First-principles data

1. CdCs2Cl2Br2 (I4/mmm): PBE0 calculated lowest direct band-gap energy E_dir 4.990 eV, G_VRH 6.87 GPa, Young's modulus (Voigt–Reuss–Hill average) 17.98 GPa, C11 30.83 GPa, C12 9.03 GPa, C13 8.70 GPa
2. MgCdSSe (Pmm2), at 0.5 GPa: Hartree-Fock calculated lowest direct band-gap energy E_dir 8.848 eV
3. Sr3Bi2Se4Te2 (R-3m), on the lattice of Sr3Bi2S4Te2: HISS calculated lowest direct band-gap energy E_dir 1.338 eV
4. Mg2SnK2Te4 (C2/m): DFT (PBEsol) calculated lowest direct band-gap energy E_dir 1.257 eV
5. SnGeSSe (Pmmn), at 0.5 GPa: r2SCAN meta-GGA (remark: doubtful: it relaxed to a cell whose proportions differ from the given one's by over 8%) calculated lowest direct band-gap energy E_dir 0.445 eV
6. Sc4Al3N7 (R3m): HSE12s calculated lowest direct band-gap energy E_dir 2.728 eV, mh* (harmonic average over directions) 0.456 mₑ
7. tetragonal scheelite bismuth vanadate: SG4 calculated lowest direct band-gap energy E_dir 2.139 eV
8. Cs4TlBr5 (I4), -0.5% biaxial strain in the (001) plane: DFT (PBEsol) calculated lowest direct band-gap energy E_dir 3.834 eV
9. ZnCu2SiSe2Te2 (Fmm2): LMBJ calculated lowest direct band-gap energy E_dir 0.720 eV
10. strontium metavanadate (C2/m), at 4 GPa: HSE06 hybrid DFT calculated lowest direct band-gap energy E_dir 4.083 eV
11. Au2Cs3Br (Immm), at 4 GPa: r2SCANh calculated lowest direct band-gap energy E_dir 2.245 eV
12. gold(I) sulfide (Pn-3m), -0.8% uniaxial strain along [111]: DD-r2SCANH calculated lowest direct band-gap energy E_dir 3.245 eV